Ge (Fd-3m) with As on 0.781% of the Ge sites (3.4×10²⁰ cm⁻³), periodic array of neutral dopants, at the undoped r2SCAN lattice, no spin-orbit coupling, conduction band edge taken at L by LAK on r2SCAN geometries (remark: not checked against measurements) => VBM energy of the doped crystal relative to the pristine VBM, after alignment at the host cores -0.029 eV, retained spectral weight at the valence band maximum (VBM) 99 %, As contribution to the valence band maximum 0.6 %, dopant-induced CB edge shift (host-core reference) -0.055 eV, fraction of spectral weight preserved at the conduction band edge 96 %, As share of the CB edge 1.7 %